{"compound": "PdRu2O4", "space_group": "P1", "method": "r2SCAN", "mass density [g/cm³]": 7.40, "energy above the lowest-energy combination of other phases [meV atom⁻¹]": 281, "cohesive energy [eV atom⁻¹]": 4.75, "DOS at the Fermi level [per eV per atom]": 0.22}
{"compound": "HgCdO2", "space_group": "R-3m, no. 166", "method": "HSE06", "HSE06 bulk modulus [GPa]": 88, "shear modulus calculated with the HSE06 hybrid functional [GPa]": 15, "modulus of elasticity (HSE06) [GPa]": 43}
{"compound": "CaPbTe2", "space_group": "R-3m", "system": "no spin", "method": "r2SCAN+rVV10", "calculated direct band gap [eV]": 1.87}
{"compound": "BaMg2SbAs", "space_group": "Pnma, no. 62", "method": "HSE06+D3", "net magnetization [μB/atom]": 0.00}
{"compound": "alpha-plumbic oxide", "space_group": "Pbcn, no. 60", "method": "r2SCAN", "K0 [GPa]": 125, "experimental value": "bulk modulus = 141 GPa (II)"}
{"compound": "Mn2NF3", "space_group": "F-43m", "method": "r2SCAN+U+rVV10", "K0 [GPa]": 62}
{"compound": "Ti5C2S", "space_group": "P63mc", "method": "r2SCAN", "E_form [eV atom⁻¹]": -0.94}
{"compound": "Sr2ScO3Cl", "space_group": "P4/nmm", "method": "the RPA on formation and cohesion (on r2SCAN's orbitals)", "E_f (RPA) [eV atom⁻¹]": -3.34, "cohesive energy in the random-phase approximation [eV atom⁻¹]": 5.56}